Compound	System	Method	Remark	Result
isolated Rh adatom at a close-packed step edge of Mo(110)	-	transition-state theory on r²SCAN+rVV10	this method missed its lab check on barriers; the slab's magnetism may be an artefact	rate per path of hopping along the step's foot (25 °C) 3900 s⁻¹; rate per path of hopping along the step's foot (100 °C) 220000 s⁻¹; rate per path of hopping along the step's foot (250 °C) 2.3e+07 s⁻¹; rate per path of hopping along the step's foot (400 °C) 3e+08 s⁻¹
electron-induced dipolar dissociation of gaseous HCN into CN⁻ and H⁺	parent molecule: hydrogen cyanide	CCSD(T)//ωB97X-D3(BJ)	not checked against measurements	thermochemical threshold energy at 0 K 15.13 eV